Calculated properties

amorphous Ga27Ge5Te47Se21 / r2SCAN+rVV10 (remark: a learned potential made the glass) / harmonic specific heat at 500 K 0.248 J/(g K) / harmonic specific heat at 600 K 0.249 J/(g K)
amorphous SiAlCaON (26.8 at.% Si, 6.6 at.% Al, 5.4 at.% Ca, 45.9 at.% O and 15.3 at.% N) / r2SCAN+rVV10 (remark: a learned potential made the glass) / harmonic specific heat at 100 K 0.239 J/(g K) / harmonic specific heat at 150 K 0.393 J/(g K) / harmonic specific heat at 200 K 0.525 J/(g K) / harmonic specific heat at 250 K 0.635 J/(g K) / harmonic specific heat at room temperature 0.727 J/(g K) / harmonic specific heat at 400 K 0.862 J/(g K)
amorphous As-Se-Ga (36 at.% Se and 28 at.% Ga, balance As) / r2SCAN+rVV10 (remark: a learned potential made the glass) / harmonic specific heat at 500 K 0.326 J/(g K) / harmonic specific heat at 600 K 0.328 J/(g K)
amorphous niobium titanium tantalum oxide (Nb₀.₃₆Ti₀.₃₆Ta₀.₂₈O₂.₃₂) / r2SCAN+rVV10 (remark: a learned potential made the glass) / harmonic specific heat at 100 K 0.178 J/(g K) / harmonic specific heat at 150 K 0.270 J/(g K) / harmonic specific heat at 200 K 0.342 J/(g K) / harmonic specific heat at 250 K 0.397 J/(g K) / harmonic specific heat at room temperature 0.438 J/(g K) / harmonic specific heat at 400 K 0.492 J/(g K)